a Ge dangling bond (backed by three Ge) with added F near the interface of nitrided GeO2 on Ge(001) (0.9 Å into the Ge from interface 2) was studied in HISS (remark: one site in one model; the site was built around H, so may be tight; a lower structure may be missing; not checked against measurements), where its passivation energy relative to F2 molecules (negative if exothermic) with the Fermi level at Ge midgap equals -3.61 eV and its energy of the passivation reaction consuming HF and liberating 1/2 H2, for a Fermi level in the middle of the Ge gap (negative values exothermic) equals -0.57 eV. an As vacancy with added F near the interface of Al2O3 on cation-terminated In0.5Ga0.5As(001) (7.9 Å into the In0.5Ga0.5As from interface 1, the upper cation-terminated (001) face of In0.5Ga0.5As against Al2O3) was studied in hybrid DFT (HSE06) (remark: one site in one model; not checked against measurements), where its E_pass (vs. F2 molecules, E_F at In0.5Ga0.5As midgap, exothermic if negative) equals -3.75 eV and its passivation energy using HF, liberating 1/2 H2, negative when exothermic, with E_F at gap centre of In0.5Ga0.5As equals -0.84 eV. Within hybrid DFT (HSE06), a •N≡Ga3 dangling bond with an added F, near the interface of SiO2 on polar-face GaN (d = 1.1 Å into GaN, interface 2: N-polar GaN(000-1)/SiO2) (remark: one site in one model; the site was built around H, so may be tight; a lower structure may be missing; the passivant doesn't stay bonded at the defect; the defect moves or rebonds away from this site; not checked against measurements) is found to have an E_pass (vs. F2 molecules, E_F at GaN midgap, exothermic if negative) of -0.98 eV and a passivation energy using HF, liberating 1/2 H2, negative when exothermic, with E_F at gap centre of GaN of 1.93 eV. the fluorine–oxygen-vacancy complex in the vicinity of the Si(001)–HfO2 interface (located 2.7 Å into the amorphous HfO2 film from interface 1, the upper (001) silicon surface) was studied in hybrid DFT (HSE06) (remark: one site in one model; a nearby site is lower; a lower state of another sort isn't counted; a lower structure may be missing; not checked against measurements), where its passivation energy relative to F2 molecules (negative if exothermic) with the Fermi level at Si midgap equals -4.90 eV and its energy of the passivation reaction consuming HF and liberating 1/2 H2, for a Fermi level in the middle of the Si gap (negative values exothermic) equals -1.99 eV. Within DFT (r2SCAN), a Si dangling bond (backed by two Si and one Ge, a model of the Pb1 centre) with added F near the interface of SiO2/Si0.5Ge0.5(001) interface with the Si0.5Ge0.5 strained to Si (within Si0.5Ge0.5, 1.0 Å from interface no. 1) (remark: one site in one model; the site was built around H, so may be tight; a lower structure may be missing; not checked against measurements) is found to have an E_pass (vs. F2 molecules, E_F at Si0.5Ge0.5 midgap, exothermic if negative) of -4.65 eV and a passivation energy using HF, liberating 1/2 H2, negative when exothermic, with E_F at gap centre of Si0.5Ge0.5 of -1.83 eV. Within HISS, a regular Si-Si bond with added 2 F near the interface of SiO2 on relaxed Si0.25Ge0.75(001) (within Si0.25Ge0.75, 0.7 Å from interface no. 2) (remark: one site in one model; not checked against measurements) is found to have an E_pass (vs. F2 molecules, E_F at Si0.25Ge0.75 midgap, exothermic if negative) of -8.18 eV and a passivation reaction energy (negative if exothermic) from 2 HF, releasing H2 (Fermi level at mid-gap of Si0.25Ge0.75) of -2.10 eV. an O vacancy with added 2 F near the interface of amorphous Al2O3 on SnO(001) (1.1 Å from interface 1 on the amorphous Al2O3 side) was studied in HISS (remark: one site in one model; not checked against measurements), where its E_pass (vs. F2 molecules, E_F at SnO midgap, exothermic if negative) equals -11.15 eV and its passivation reaction energy (negative if exothermic) from 2 HF, releasing H2 (Fermi level at mid-gap of SnO) equals -5.07 eV. Within HISS, a Se vacancy with added F near the interface of h-BN on monolayer WSe2 (defect depth 1.6 Å from interface 1, host monolayer WSe2) (remark: one site in one model; includes a wider rearrangement of the stack; not checked against measurements) is found to have an energy of the passivation reaction with F2 molecules as the atom reservoir, Fermi level at the mid-gap of monolayer WSe2, exothermic < 0 of -3.51 eV and a passivation reaction energy (negative if exothermic) from HF, releasing 1/2 H2 (Fermi level at mid-gap of monolayer WSe2) of -0.47 eV. Within HISS, a •N≡Ga3 dangling bond with an added F, near the interface of Al2O3 on Al0.25Ga0.75N(0001) (d = 1.2 Å into Al0.25Ga0.75N, interface 2: N-polar Al0.25Ga0.75N(000-1)/Al2O3) (remark: one site in one model; the site was built around H, so may be tight; a lower structure may be missing; the passivant doesn't stay bonded at the defect; the defect moves or rebonds away from this site; its depth differs with its charge; not checked against measurements) is found to have an E_pass (vs. F2 molecules, E_F at Al0.25Ga0.75N midgap, exothermic if negative) of -2.46 eV and a passivation energy using HF, liberating 1/2 H2, negative when exothermic, with E_F at gap centre of Al0.25Ga0.75N of 0.58 eV. the (V_O + F) complex near the interface of a Hf0.5Zr0.5O2/SiO2 stack on a Si(001) substrate (interface 2 (first one between SiO2 and Hf0.5Zr0.5O2), 0.1 Å into a-Hf0.5Zr0.5O2) was studied in HISS (remark: one site in one model; the defect moves or rebonds away from this site; includes a wider rearrangement of the stack; a lower state of another sort isn't counted; a lower structure may be missing; not checked against measurements), where its passivation energy relative to F2 molecules (negative if exothermic) with the Fermi level at Si midgap equals -4.89 eV and its energy of the passivation reaction consuming HF and liberating 1/2 H2, for a Fermi level in the middle of the Si gap (negative values exothermic) equals -1.85 eV. F added to a regular As-As bond near the interface of Al2O3 on the As-terminated (001) face of GaAs (distance from interface 1 1.0 Å, within GaAs, upper (001) face ending in As and adjoining Al2O3) was studied in hybrid DFT (HSE06) (remark: one site in one model; the passivant doesn't stay bonded at the defect; the defect moves or rebonds away from this site; includes a wider rearrangement of the stack; not checked against measurements), where its E_pass (vs. F2 molecules, E_F at GaAs midgap, exothermic if negative) equals -4.39 eV and its passivation energy using HF, liberating 1/2 H2, negative when exothermic, with E_F at gap centre of GaAs equals -1.49 eV.